Simulation summary

| Crystal | Case | Theory | Remark | ⁶⁷Zn quadrupolar coupling constant C_Q [MHz] | Electric field gradient asymmetry parameter |
|---|---|---|---|---|---|
| amorphous InGaZnO₄ with a low mass density of 5.53 g cm⁻³ | Zn atom (bonded to 5 O; 2.50 Å from the defect) at an O vacancy (charge +2; the missing O was bonded to 2 In and 2 Zn; nearest metals In at 2.0 Å, Zn at 2.5 Å, In at 2.6 Å, Zn at 3.1 Å and Zn at 3.3 Å) | r²SCAN | such values missed their lab check; a learned potential made the glass; includes a lasting rearrangement of the glass | -16.5 | 0.46 |